Simulation summary

We ran LAK on LaAgO3 (Pm-3m, #221) (remark: doubtful) and found that its N(E) within ~0.2 eV of E_F is 0.168 states/eV per atom.